Calculated properties

formula	symmetry	theory	result
BiCuSrAs	P4/nmm	r²SCAN+rVV10	unscreened plasma energy of free electrons 5.64 eV; least unscreened plasma energy over polarisations 1.51 eV; lowest plasmon 2.58 eV; width of clear window above plasmon 0.00 eV; plasmonic quality −ε1/ε2 at 633 nm 1.1; sunlight absorbed by an opaque piece 40 %
C12H8Hg2I4N6	P-1	r²SCAN+rVV10	elastic constant (C45) -1.0 GPa; elastic constant (C46) 2.6 GPa; elastic constant (C56) -0.5 GPa
LiZr2As3O12	R-3c	HSE06	theoretical least direct gap 5.87 eV; theoretical band gap with spin-orbit coupling 5.87 eV
VMnAgCl6	P-31c	r²SCAN+U	electrons per atom (filled shells, Ag 4d) 9.9; band centre from the valence band top (filled shells, Ag 4d) -1.90 eV; electrons per atom (filled shells, Mn 3d) 5.2; band centre from the valence band top (filled shells, Mn 3d) -3.27 eV; electrons per atom (filled shells, V 3d) 3.4; band centre from the valence band top (filled shells, V 3d) -2.35 eV